Computed values

| Compound | Space group | Theory | Energy of formation [eV per atom] |
|---|---|---|---|
| Ga2Li2TeSe3 | #42 | DFT-PBEsol | -0.78 |